First-principles data

| Compound | Symmetry | System | Theory | Remark | Formation energy [eV per atom] |
|---|---|---|---|---|---|
| NbCoNi | Cmcm | - | LDA | - | -0.27 |
| CoAl₆Ge₂ | P6̄2m | P6̄2m-ordered, unlike-pair fraction 42% | r²SCAN | - | 0.04 |
| Au₃AgIn₅ | I4̄m2 | - | SCAN+rVV10 | doubtful: it includes the strain energy of another functional's geometry | -0.30 |
| Ba4PtSI2 | P2/m | - | MACE-MPA-0 (machine-learned potential) | - | -1.48 |
| W₃GaC₂ | P6₃/mmc | - | SevenNet-0 (machine-learned potential) | doubtful: it relaxed to a cell whose proportions differ from the given one's by over 8% | 0.07 |
| PdCuSb4 | P4/mmm | - | SevenNet-l3i5 (machine-learned potential) | - | -0.07 |
| Nb₅Te₂ | I4/mmm | - | rev-vdW-DF2 | - | -0.23 |
| ZrPt6Cu | P4/mmm | - | PET-MAD-S 1.6 (machine-learned potential) | - | -0.67 |